* D023 hafnium trialuminide: PBEsol volume per atom 17 Å³/atom
* AlBiPAs in #9: PET-OMat-S (machine-learned potential) arithmetic mean of the Voigt and Reuss shear moduli 22.15 GPa, modulus of elasticity (Hill average) 56.79 GPa, Hill-averaged Poisson ratio 0.282, speed of sound (longitudinal, polycrystalline) 3.639 km s⁻¹, S-wave velocity of the polycrystalline material 2.005 km s⁻¹, Debye temperature from elastic constants 225.2 K
* Hg6S3Se2Te in P3m1: PBE formation energy -0.1 eV per atom
* Ta2W2Ge3Si5 in #6: PET-MAD-S 1.6 (machine-learned potential) formation energy -0.2 eV per atom
* Hf2InLiO6 in #25: PBE (remark: doubtful) mh* (harmonic average over directions) 3.893 m₀
* FeCoNi in I4mm: PET-OMat-S (machine-learned potential) formation energy 0.0 eV per atom
* TiPbBa2O6 in #99: HSE06 calculated energy gap 2.1 eV
* MoTeSe in #160, +2% (0001) biaxial strain: PBE+D3(BJ) unit cell dimension a 3.456 angstrom, c-axis lattice parameter 19.33 angstrom, mass density 7.537 g/cm³, mean nearest-neighbour distance 2.607 angstrom, minimum first-shell distance around Se 2.552 angstrom, maximum distance from Se to its first-shell neighbors 2.552 angstrom